DFT results

PBEsol on r2SCAN+rVV10 geometries gives a zero-bias MIM junction of FE Hf$_{0.5}$Zr$_{0.5}$O$_{2}$(001) (Pca2_1) with Mo(110) on both sides (8 cation planes thick, ordered alloy, bcc Mo strained to fit the film, abrupt single-domain model, polarization counted from cubic fluorite, with 1/2 H added for each outermost cation at its top interface) (remark: not checked against measurements; such voltages were far off in lab checks, mostly with the wrong sign) a built-in voltage (Φ$_{Bn}$,top − Φ$_{Bn}$,bottom)/q at D = 0 of 0.14 V.